DFT results

Task: estimate the DFT (r2SCAN) result for H4 Pt1 Rb2 [P4₂/mnm].
Answer: mean phonon frequency (Rb) 71 cm-1, mean phonon frequency (Pt) 78 cm-1 and mean phonon frequency (H) 1079 cm-1